{"compound": "the gas-phase dissociation W(SiMe3)F5⁻ → W(SiMe3)F4 + F⁻", "method": "ωB97M-V//ωB97X-D3(BJ)", "remark": "not checked against measurements", "dissociation energy at 0 K [eV]": 3.63}
{"compound": "unimolecular decomposition SiHFI⁻ → F + SiHI⁻ in vacuum", "method": "ωB97M-V//ωB97X-D3(BJ)", "remark": "not checked against measurements", "dissociation energy at 0 K [eV]": 6.00}
{"compound": "gas-phase dissociation AlHMe⁺ → AlH + CH3⁺", "method": "ωB97M-V//ωB97X-D3(BJ)", "remark": "not checked against measurements", "dissociation energy at 0 K [eV]": 5.13}
{"compound": "gas-phase Cl⁻ elimination from GeCl₄(NH₃)⁻ (a complex of weakly interacting fragments) to form GeCl₃(NH₃)", "method": "ωB97M-V//ωB97X-D3(BJ)", "remark": "not checked against measurements", "dissociation energy at 0 K [eV]": 1.81}
{"compound": "the gas-phase dissociation Si(allyl)Me3⁺ → Si(allyl)Me2⁺ + CH3", "method": "ωB97M-V//ωB97X-D3(BJ)", "remark": "not checked against measurements", "dissociation energy at 0 K [eV]": 1.52}
{"compound": "the gas-phase dissociation V(O)Me3⁻ → V(O)Me2⁻ + CH3", "method": "ωB97M-V//ωB97X-D3(BJ)", "remark": "not checked against measurements; unsure, as CCSD(T) disagrees", "dissociation energy at 0 K [eV]": 2.31}
{"compound": "O⁻ + NbF₂ dissociation channel of isolated NbOF₂⁻", "method": "ωB97M-V//ωB97X-D3(BJ)", "remark": "not checked against measurements", "dissociation energy at 0 K [eV]": 7.26}
{"compound": "gas-phase H-loss channel [ZrH₂Cl]⁺ → [ZrHCl]⁺ + H", "method": "ωB97M-V//ωB97X-D3(BJ)", "remark": "not checked against measurements", "dissociation energy at 0 K [eV]": 2.66}